DFT results

[harmonic transition-state theory on optB88-vdW//rev-vdW-DF2] the reaction SiH4* + Cl* → SiH3* + HCl* on Si-terminated tetragonal MoSi2(112) (remark: the same calculation in rev-vdW-DF2 missed its lab check on barriers): log10 of the forward rate constant in s⁻¹ at 200 °C, per site at unit coverages = -4.3, log10 of the forward rate constant in s⁻¹ at 300 °C, per site at unit coverages = -1.6, log10 of the forward rate constant in s⁻¹ at 400 °C, per site at unit coverages = 0.4, log10 of the reverse rate coefficient in s⁻¹ per surface site at 300 °C, for unit coverages of the reacting species = 4.8
[DD-RSH-CAM] orthorhombic C1 N4 Si2 (space group Aea2, No. 41), arsenic incorporated on the carbon sublattice (remark: this charge state isn't settled): shortest As–N bond length, q = +1 = 1.70 Å, Δr(As) from the lattice site, q = +1 = 1.19 Å, shortest As–N bond length, q = 0 = 1.65 Å, Δr(As) from the lattice site, q = 0 = 0.68 Å, shortest As–N bond length, q = -1 = 1.69 Å, Δr(As) from the lattice site, q = -1 = 0.78 Å
[LAK with a full core hole on r2SCAN geometries] amorphous InGaZnO₄ with a low mass density of 5.24 g cm⁻³, O atom (neighbours Ga at 1.87 Å (which has 4 O), Ga at 1.90 Å (4 O), In at 2.23 Å (6 O)), sample 1, generated by quenching, no defect introduced, smeared by 1 eV, energy axis anchored to the peak position measured for ZnO (remark: such values missed their lab check; a learned potential made the glass): oxygen K-edge XAS onset (0.25 Mb cross-section threshold) = 532.42 eV, normalized first moment of the O K-edge XAS spectrum over 528–548 eV = 538.13 eV, energy of the 1st of 3 peaks in the oxygen K-edge X-ray absorption spectrum = 534.5 eV, E_peak (O K-edge XAS, 2nd of 3 peaks) = 540.9 eV, energy of the 3rd of 3 peaks in the O K-edge XAS spectrum = 545.0 eV
[transition-state theory on rev-vdW-DF2//r2SCAN+rVV10] a-SiO₂ slab with 4.1 surface OH per nm², reaction O-H* + Ru(cymene)(chd) → O-Ru(chd)(cymene·H)* (Ru(cymene)(chd) = (1,3-cyclohexadiene)(p-cymene)ruthenium) at a full inhibitor layer of (dimethylamino)trimethylsilane (bound by SiMe3(NMe2) + H* → SiC3H9* + C2H7N; 2.8 per nm²), supercell area 1.45 nm², p_gas = 10 Pa (remark: not checked against measurements; from a constrained structure, not a true saddle; includes a rearrangement of the surface; one patch of a glass that a learned potential made; the final products' energy is unknown; the slab has a lower form; with estimated vibrations): log10 of the net turnover frequency in s⁻¹ at 150 °C, neglecting competing reactions = -51.6, log10 of the net turnover frequency in s⁻¹ at 250 °C, neglecting competing reactions = -42.3, log10 of the net turnover frequency in s⁻¹ at 350 °C, neglecting competing reactions = -36.0
[r2SCAN+rVV10//rev-vdW-DF2] surface step Co(CH₃)Cl* + H* → CoCl* + CH₄* on the Al/Co-terminated (110) face of CoAl (remark: this method puts whole depositions too far uphill; the energy of spin polarization is rev-vdW-DF2's; the program warned about an electronic state; the slab's lower magnetic state isn't used): reaction energy with each species adsorbed separately = 0.30 eV
[r2SCAN on r2SCAN+rVV10 geometries] free-standing (1̄11) slab of monoclinic (P21/c) ZrO₂ with 6 cation layers, bare, doped with 1 Ge for Zr per 44 Å² cell, dopants in the middle layers (remark: not checked against measurements): solution energy (rutile GeO₂ consumed, monoclinic ZrO₂ formed) = 1.116 eV per Ge, absolute change on doping in the vacuum-level difference between the two faces = 0.00 eV
[binary-encounter-Bethe (BEB) theory on Hartree-Fock orbitals with an ωB97M-V threshold] gaseous CuH(dmap), name: (1-dimethylamino-2-propoxo)hydridocopper (remark: not checked against measurements; Hartree-Fock's electronic state may differ from DFT's): k_ion (Maxwellian electrons, kBT = 2 eV) = 3.7e-16 m³/s, k_ion (Maxwellian electrons, kBT = 3 eV) = 3e-15 m³/s, k_ion (Maxwellian electrons, kBT = 5 eV) = 2e-14 m³/s, k_ion (Maxwellian electrons, kBT = 10 eV) = 1.1e-13 m³/s
[PBEsol on HSE06 geometries] 4H-SiC (space group P63mc), interstitial C next to interstitial O, 4H polytype, charge +1, spin 1/2, about Cs symmetry, nucleus: C with 1 O at 1.46 Å, 1 C at 1.48 Å and 2 Si at 1.86 Å, 1.48 Å from the atom with the most spin: isotropic ¹³C hyperfine coupling constant = -14.4 MHz, dipolar ¹³C hyperfine coupling constant T (A∥ = a_iso + 2T) = 4.56 MHz, net spin within the atom's Voronoi cell = 0.047 electrons
[PBEsol] cubic Al3 Li1 (space group Pm3̄m, No. 221), chemical (antisite) disorder, LRO parameter 0.00, ordered = 1, random = 0: root mean square deviation (RMSD) of atomic positions from the lattice sites = 0.04 Å, largest principal strain against the perfect crystal at equal volume (in any cell, uncertain by up to 2 points) = 0.5 %
[r2SCAN on r2SCAN+rVV10 geometries] vacuum-separated ZrO₂ (111) slab containing 5 cation planes and constructed from the non-centrosymmetric orthorhombic structure (space group Pca2_1), top and bottom surfaces each with 4 adsorbed H₂O per 46 Å² cell, polar direction c (remark: not checked against measurements; some molecules are loosely bound and turn easily; sensitive to the arrangement of H): vacuum level offset ΔE_vac (positive polar face minus negative polar face) = -3.08 eV
[HSE06] an O vacancy with added N near the interface of amorphous Al2O3 on bixbyite In2O3(001), 4.7 Å into the bixbyite In2O3 from interface 1 (remark: one site in one model; not checked against measurements): nitrogen binding energy (positive when bound, relative to the free atom) for a charge-conserving reaction at q = +2 = 1.71 eV, nitrogen binding energy (positive when bound, relative to the free atom) for a charge-conserving reaction at q = +1 = 2.59 eV, nitrogen binding energy (positive when bound, relative to the free atom) for a charge-conserving reaction at q = 0 = 3.83 eV, energy released on capturing an isolated nitrogen atom from vacuum (EF − EV = 0 in bixbyite In₂O₃) = 3.07 eV, N binding energy Eb (free-atom reference, positive if bound, EF at bixbyite In₂O₃ midgap) = 1.77 eV, N binding energy relative to the gas-phase atom (positive when bound, electron chemical potential at the CBM of bixbyite In₂O₃) = 4.44 eV
[HSE06] an O vacancy with added N near the interface of amorphous HfO2 on amorphous InGaZn4O7, 6.7 Å into the amorphous InGaZn4O7 from interface 1 (remark: one site in one model; a lower structure may be missing; includes a wider rearrangement of the stack; not checked against measurements): ΔE_pass relative to N₂ molecules, EF at mid-gap of a-InGaZn₄O₇ (negative = exothermic) = 3.46 eV, reaction energy of passivation by NH₃ with release of 3/2 H₂, Fermi level at midgap of amorphous InGaZn₄O₇ (negative = exothermic) = 4.57 eV